Task: estimate the r2SCAN+U result for Mn5W(PO4)6 [P1].
Answer: hole effective mass m$_h$* at 11° to the [011] axis 12 mₑ and hole effective mass m$_h$* at 12° to the [01−1] axis 18 mₑ